Within rev-vdW-DF2, the loss of one H atom from adsorbed CHNH$_{2}$ to the Ru(10$\bar{1}$1) surface, leaving CNH$_{2}$* and H* (remark: this method missed its lab check) is found to have an activation energy from the adsorbed reactant of 0.40 eV.
the gas-phase dissociation Ta(O)H(OiPr)2⁻ → TaH(OiPr)2 + O⁻ was studied in ωB97M-V//ωB97X-D3(BJ) (remark: not checked against measurements; a ground state's spin is unsure; the ion is at best metastable; a dipole-bound anion wouldn't show in this basis), where its dissociation energy D_0 equals 6.86 eV.
SiH$_{4}$ on the clean wurtzite ZnO(10$\bar{1}$0) surface (coverage 0.75 per nm², intact) was studied in r2SCAN+rVV10 (remark: at best metastable, as a reacted form is lower in r2SCAN+rVV10), where its shortest H-Zn bond length between adsorbate and surface equals 1.88 angstrom and its maximum adsorption-induced Si–H bond length change equals 0.034 angstrom.
gaseous Ca(O2CH)⁻ (anion of: (formato)calcium) was studied in ωB97M-V//ωB97X-D3(BJ), where its ground-state spin multiplicity (2S + 1) equals 1.
Within LDA on r2SCAN+rVV10 geometries, the (100) 180° domain wall in orthorhombic Pca21 ZrO$_{2}$ (with the tetragonal pattern reversed and the polar layers in register, strained across the polar axis by 0% along a and +1.5% along b) (remark: not checked against measurements) is found to have a wall energy of 252.1 mJ/m² and a DW motion barrier, whole wall one step, O crossing the cation plane of 26.6 mJ/m².
Within r2SCAN+rVV10, polar orthorhombic (Pca21) ZrO2 with Al on 6.25% of the cation sites, Y on 6.25% of the cation sites and compensating vacancies on 3.12% of the O sites (stress-free, one quasi-random Zr28Al2Y2O62 cell, single domain, axis 1 the long one and 3 along the polarization as counted from fluorite) (remark: not checked against measurements; a more distorted form of the stress-free polar phase is lower) is found to have a piezoelectric stress constant e33 of -1.96 C m⁻², a piezoelectric stress constant e31 of -1.61 C m⁻², a piezoelectric stress constant e32 of -1.63 C m⁻², a piezoelectric stress constant e15 of -0.20 C m⁻² and a piezoelectric stress constant e24 of 0.78 C m⁻².
an unsupported 2-cation-layer (111) slab cleaved from ferroelectric o-HfO$_{2}$ (Pca21) (polar axis c, with 4 H2O taken up on each face per 45 Å² cell) was studied in r2SCAN on r2SCAN+rVV10 geometries (remark: not checked against measurements), where its energy of the parent bulk crystal relative to the bulk monoclinic (P21/c) phase equals 61.7 meV per cation.
Within PBE0-D3(BJ)//ωB97X-D3(BJ), gaseous TeOF⁻ (singlet, anion of: fluorooxotellurium) is found to have an E$_{el}$(S = 1) − E$_{el}$(S = 0) of 0.35 eV.